DFT results

## alpha-Al2O3 [R-3c], Zr on Al's site next to Zr on Al's site, charge 0
DFT-r2SCAN results
remark: such values missed their lab check; the ground state's spin is unsure
initial-state contribution to the O 1s XPS binding-energy shift from the pristine crystal, averaged over 3 atoms 1.7 Å from the defect centre: -0.05 eV
initial-state contribution to the O 1s XPS binding-energy shift from the pristine crystal, averaged over 6 atoms 2.9 Å from the defect centre: -0.09 eV
initial-state contribution to the O 1s XPS binding-energy shift from the pristine crystal, averaged over 2 atoms 4.6 Å from the defect centre: 0.08 eV

## monoclinic zirconium(IV) oxide [P2_1/c], Mg–Nb defect pair (Mg_Zr–Nb_Zr), charge -1
DFT-r2SCAN results
remark: such values missed their lab check
O 1s XPS binding energy shift from the pristine host (initial-state approximation, one atom 0.5 Å away from the defect center): 0.36 eV
O 1s XPS binding energy shift from the pristine host (initial-state approximation, one atom 2.3 Å away from the defect center): 0.16 eV
initial-state O 1s core-level binding-energy shift relative to the perfect crystal (single atom 2.5 Å from the defect center, lower value of the 2 inequivalent sites at that distance): -0.59 eV
O 1s BE(defective) − BE(pristine), initial state only, single atom, higher-valued of 2 kinds of site at 2.5 Å from the defect centre: 0.24 eV
initial-state chemical shift of the oxygen 1s binding energy, referenced to the perfect host, for the atom with the 3rd highest value among 3 distinct kinds located 2.9 Å from the centre of the defect: -0.69 eV
initial-state O 1s core-level binding energy shift relative to the pristine crystal for an atom 2.9 Å from the defect center (2nd highest value among 3 inequivalent site types at that distance): -0.54 eV

## monoclinic hafnium(IV) oxide, Lu–S defect pair (Lu_Hf–S_O), charge +1, on the O site with 3 Hf at 2.04 to 2.14 Å
DFT-r2SCAN results
remark: such values missed their lab check
O 1s XPS binding energy shift from the pristine host (initial-state approximation, one atom 1.8 Å away from the defect center): 2.24 eV
initial-state O 1s core-level binding-energy shift relative to the perfect crystal (single atom 2.3 Å from the defect center, lower value of the 2 inequivalent sites at that distance): 0.12 eV
O 1s BE(defective) − BE(pristine), initial state only, single atom, higher-valued of 2 kinds of site at 2.3 Å from the defect centre: 0.21 eV
O 1s XPS binding energy shift from the pristine host (initial-state approximation, one atom 2.9 Å away from the defect center): 0.20 eV
initial-state chemical shift of the oxygen 1s binding energy, referenced to the perfect host, for the atom with the 3rd highest value among 3 distinct kinds located 3.2 Å from the centre of the defect: 0.01 eV
initial-state O 1s core-level binding energy shift relative to the pristine crystal for an atom 3.2 Å from the defect center (2nd highest value among 3 inequivalent site types at that distance): 0.18 eV

## HfZrO4 [Pc], F on O's site next to Y on Hf's site, polar orthorhombic phase, Hf and Zr in alternate (001) planes, charge 0, on the O site with 2 Hf at 2.04 to 2.13 Å and 1 Zr at 2.17 Å
DFT-r2SCAN results
remark: such values missed their lab check
O 1s XPS binding energy shift from the pristine host (initial-state approximation, one atom 2.3 Å away from the defect center): -0.20 eV
O 1s XPS binding energy shift from the pristine host (initial-state approximation, one atom 2.4 Å away from the defect center): -0.10 eV
O 1s XPS binding energy shift from the pristine host (initial-state approximation, one atom 2.5 Å away from the defect center): -0.20 eV
initial-state O 1s core-level binding-energy shift relative to the perfect crystal (single atom 2.8 Å from the defect center, lower value of the 2 inequivalent sites at that distance): -0.22 eV
O 1s BE(defective) − BE(pristine), initial state only, single atom, higher-valued of 2 kinds of site at 2.8 Å from the defect centre: 0.07 eV
O 1s XPS binding energy shift from the pristine host (initial-state approximation, one atom 3.0 Å away from the defect center): -0.26 eV